{"formula": "ReMo₃S₈", "sg": "Imm2, No. 44", "case": "(010) biaxial strain, ε = +2%", "xc": "vdW-DF2", "density of states within about 0.4 eV of the Fermi level [states/eV per atom]": 0.346}
{"formula": "Ta2O5", "sg": "C2/m", "case": "-1.5% biaxial strain in the (001) plane, other dimensions held", "xc": "SevenNet-l3i5 (machine-learned potential)", "energy relative to the unstrained cell [meV/atom]": 10.29, "mean in-plane stress, positive in tension [GPa]": -8.242}
{"formula": "tetragonal BaTiO3", "sg": "P4mm", "xc": "PBE", "lattice constant a [Å]": 3.996, "lattice constant c [Å]": 4.227, "density [g/cm³]": 5.735, "mean distance to the nearest neighbour [Å]": 2.093, "shortest distance from O to its first shell of neighbours [Å]": 1.815, "longest distance from O to its first shell of neighbours [Å]": 2.009, "experiment": "a = 3.99, c = 4.03 Å (tetragonal perovskite), density = 5.9 g/cm³ (single crystal, given as specific gravity)"}
{"formula": "ordered RbTa₀.₅Nb₀.₅O₃", "sg": "Pm, No. 6", "case": "at the lattice parameters of K₂TaNbO₆", "xc": "PBE0@PBE", "calculated band gap [eV]": 4.5}
{"formula": "Al₄CuRu", "sg": "I422, No. 97", "case": "+1% uniaxial deformation along [110]", "xc": "SevenNet-l3i5 (machine-learned potential)", "energy relative to the unstrained cell [meV/atom]": 0.456, "uniaxial stress, positive in tension [GPa]": 0.928}
{"formula": "Sn2CGe", "sg": "P-4m2", "case": "at 6 GPa", "xc": "PBEsol", "lattice constant a [Å]": 3.821, "lattice constant c [Å]": 5.556, "density [g/cm³]": 6.594, "mean distance to the nearest neighbour [Å]": 2.299, "shortest distance from Ge to its first shell of neighbours [Å]": 2.513, "longest distance from Ge to its first shell of neighbours [Å]": 2.513}
{"formula": "Fe₄TbSi₂", "sg": "Pmn2₁, No. 31", "xc": "PBE", "volume [Å³ per atom]": 14}
{"formula": "Co₃TaAl₂", "sg": "Cm, No. 8", "xc": "WC", "magnetic moment [μB per atom]": 0.1}
{"formula": "Si₇C₃", "sg": "R3m, No. 160", "case": "(0001) biaxial strain, ε = +0.75%", "xc": "GFN1-xTB (tight binding)", "density of states within about 0.2 eV of the Fermi level [states/eV per atom]": 0.102, "energy relative to the unstrained cell [meV/atom]": 1.185, "mean in-plane stress, positive in tension [GPa]": 1.768}
{"formula": "NiAuIn", "sg": "P3m1", "xc": "SevenNet-l3i5 (machine-learned potential)", "volume [Å³ per atom]": 17}
{"formula": "ordered Mg₀.₅Zn₀.₅O", "sg": "Pm, No. 6", "case": "(010) biaxial strain, ε = +2%", "xc": "GLLB-SC", "hole mass (harmonic mean over directions) [m_e]": 1.076}
{"formula": "ordered Hf₀.₅Zr₀.₅SnS₄", "sg": "P3m1, No. 156", "case": "(0001)-plane biaxial strain: +1.6%, cell clamped out of plane", "xc": "PBE+D3(BJ)", "calculated band gap [eV]": 1.0}
{"formula": "diamond (carbon)", "xc": "PBE", "calculated smallest direct gap [eV]": 5.574, "experiment": "smallest direct gap = 7.02 eV (diamond, single crystal, 295 K, reflectance)"}
{"formula": "Nb₂Sr₃O₈", "sg": "R3̄m, No. 166", "xc": "PET-MAD-S 1.6 (machine-learned potential)", "remark": "doubtful: the cell is unstable against strain in DFT", "elastic constant C11 [GPa]": 109.5, "elastic constant C12 [GPa]": 48.73, "elastic constant C13 [GPa]": 73.64, "elastic constant C33 [GPa]": 217.3, "elastic constant C44 [GPa]": -1.17}
{"formula": "GaAlInN3", "sg": "P3m1", "xc": "PBE0@PBE", "calculated band gap [eV]": 3.3}
{"formula": "indium niobate", "sg": "I4₁md, No. 109", "case": "pressurized to 15 GPa", "xc": "HSE06@PBE", "calculated smallest direct gap [eV]": 4.438}